Cs2Ca2Cl3Br3 in Pmm2 by r2SCAN (remark: doubtful: the result may have an error that comes from the set-up or the analysis) -> mean electron effective mass 0.58 electron masses
Ce3ZrO8 in C2/m by PBEsol (remark: doubtful) -> mean electron effective mass 7.22 electron masses